With HSE12, we obtain for a C-on-Si substitution (C$_{Si}$) (site 1 of 7) in ordered Sn$_{0.25}$Ge$_{0.3125}$Si$_{0.4375}$ [Cm] (on 1 of 14 sublattice sites) a density of states within about 0.4 eV of the Fermi level of 0.025 states/eV per atom. Calculations on Y$_{2}$NiZn [Fm-3m] with TM yield a density of states within about 0.4 eV of the Fermi level of 0.724 states/eV per atom. With HSE, we obtain for a neutral vacant S site (Va$_{S}$) in AlSnS$_{2}$ [R-3m] (periodic cell with 28 atoms) a density of states within about 0.4 eV of the Fermi level of 0.110 states/eV per atom. Calculations on a neutral vacant Au site (Va$_{Au}$) (site 1 of 3) in PtAu$_{3}$ [Pmm2] (periodic cell with 32 atoms) with OFR2 yield a density of states within about 0.4 eV of the Fermi level of 0.455 states/eV per atom. With DFT-LDA, we obtain for TaHf$_{2}$S$_{4}$Se$_{2}$ [Cm] a density of states within about 0.4 eV of the Fermi level of 0.506 states/eV per atom. Calculations on a neutral Pd vacancy in CsCl-type CaPd [Pm-3m] (32-atom cell) with HSE03 yield a density of states within about 0.4 eV of the Fermi level of 0.341 states/eV per atom. Calculations on Sc$_{3}$AgIn$_{2}$ [P4/mmm] with HSE yield a density of states within about 0.4 eV of the Fermi level of 0.549 states/eV per atom. Calculations on Zn substituting for Nb (site 2 of 3) in 4H-NbSe2 [P-6m2] (1 in 12) with GFN1-xTB (tight binding) (remark: doubtful: it relaxed to a cell whose proportions differ from the given one's by over 8%) yield a density of states within about 0.4 eV of the Fermi level of 1.037 states/eV per atom. Calculations on a Si-on-Pt substitution (Si$_{Pt}$) in fluorite-type PtIn$_{2}$ (25% Si-doped) with vdW-DF3-opt1 yield a density of states within about 0.4 eV of the Fermi level of 0.307 states/eV per atom. Calculations on a W-on-Mo substitution (W$_{Mo}$) in MoN [P3m1] (on 1 of 18 sublattice sites) with GGA-PBEsol yield a density of states within about 0.4 eV of the Fermi level of 0.543 states/eV per atom. Calculations on Mg4Pd3In [P4/mmm] with GGA-PBEsol yield a density of states within about 0.4 eV of the Fermi level of 0.342 states/eV per atom. With DFT-LDA, we obtain for Pt substituting for Rh in NbRh3 [Pm-3m] (8.33% Pt) a density of states within about 0.4 eV of the Fermi level of 0.627 states/eV per atom. With r²SCAN, we obtain for a neutral Cu vacancy (next to 2 Au and 10 Cu) in AuCu3 [Pmmm] (32-atom cell) a density of states within about 0.4 eV of the Fermi level of 0.285 states/eV per atom. Calculations on Sr$_{3}$Mg$_{3}$Ga$_{8}$ [C2/m] with DFT-LDA yield a density of states within about 0.4 eV of the Fermi level of 0.316 states/eV per atom. Calculations on a neutral vacant Pd site (Va$_{Pd}$) (next to 4 Ga, 2 Mg and 6 Pd) in MgPd$_{5}$Ga$_{2}$ [I4/mmm] (periodic cell with 32 atoms) with GGA-PBEsol yield a density of states within about 0.4 eV of the Fermi level of 0.287 states/eV per atom. With HSE, we obtain for Au$_{8}$Cu [I4/mmm] a density of states within about 0.4 eV of the Fermi level of 0.235 states/eV per atom.